Simulation summary

At the HSE06 level, the C$_\text{Si}$ defect in α-silicon nitride (at the 6c position, 4 × N at ⟨d⟩ = 1.74 Å) shows a highest stable charge of 1 e and a lowest stable charge of -2 e.

At the r2SCAN on r2SCAN+rVV10 geometries level, a C atom (in C8H21N2Sn; bonded to 3 C and Sn) of the adsorbed product of the step O-H* + Sn(tBu)(NMe2)3 → O-Sn(tBu)(NMe2)2* + HNMe2 on α-cristobalite SiO$_{2}$(101) with 4.9 Q³ silanols/nm² (at a coverage of 0.61/nm²) (remark: the product may have lower forms) shows a Bader charge of C (ground state) of -0.25 e, a Bader charge of C (with the core hole, counting its charge) of -1.12 e and an adsorbate's gain of Bader electrons with the core hole (which overstates the charge transfer) of 0.11.

According to PBEsol on r2SCAN geometries, a vanadium substitutional on Al in Ta$_{2}$AlC in P6$_{3}$/mmc, no. 194 has a magnetic moment of V of 0 μB.

At the BEEF-vdW on rev-vdW-DF2 geometries level, an ordered monolayer of the alkene C8H8 (C-H* + R-CH=CH2 → C-CH2CH2R*, R = phenyl) on diamond(111), with one H on each top C atom (4.56 molecules per nm², 2 per cell) (remark: this kind of calculation missed its lab check; such changes were mostly too negative) shows a change in work function on coating (the step in the vacuum level, with no band bending) of -0.23 eV.

According to r2SCAN ΔSCF on r2SCAN+rVV10 geometries, a surface Co atom (bonded to 7 Si, and to Cl of the adsorbate; 0.5 Å below the adsorbate-free surface's top heavy atom; one of 2 alike) beside reacted SnCl4 (split into Cl2Sn (on Co and Si) and 2 × Cl (on Co and Si)) on uncovered (111) face of CoSi$_{2}$ with a terminal silicon–cobalt–silicon trilayer (at a coverage of 0.91/nm²) (remark: its lab check passed, but had no case like this; other products may be lower) has a core-level Co 2p3/2 binding-energy shift (relative to the substrate's own line) of -0.22 eV, an initial-state part of the Co 2p3/2 shift (relative to the substrate's own line) of -0.07 eV and a final-state (screening) part of the Co 2p3/2 shift (relative to the substrate's own line) of -0.15 eV.

At the HSE06 level, the B$_\text{As}$ defect in Ga$_{7}$AlAs$_{8}$ in F$\bar{4}$3m, no. 216 (ordered-alloy host, Wyckoff position 16e, coordinated by 4 Ga atoms (mean bond length 2.46 Å)) (remark: this charge state isn't settled) shows a distance from the B atom to its nearest neighbour, Ga (charge 0) of 2.08 Å, a displacement of the B atom from the lattice site (charge 0) of 0.08 Å, a distance from the B atom to its nearest neighbour, Ga (charge -2) of 2.09 Å and a displacement of the B atom from the lattice site (charge -2) of 0.03 Å.

At the ωB97M-V/SMD//B3LYP-D4 level, the aqueous cleavage of the Si-O bond of Si(CH3)(OH)2-OH (a cluster model of a low-k organosilicate) by water (3 further explicit waters, in pure water, associative path) (remark: this method missed its lab check) shows a Gibbs energy of the reactant complex relative to the separated reactants (25 °C) of 11.9 kJ/mol, a Gibbs energy of the intermediate relative to the separated reactants (adduct, 25 °C) of 115.6 kJ/mol and a Gibbs energy of the product complex relative to the separated reactants (25 °C) of 11.5 kJ/mol.

At the rev-vdW-DF2 level, NH$_{2}$_ads → NH_ads + H_ads on aluminum-terminated NiAl(100) (remark: this method missed its lab check) shows an activation barrier from the adsorbed reactant of 1.30 eV.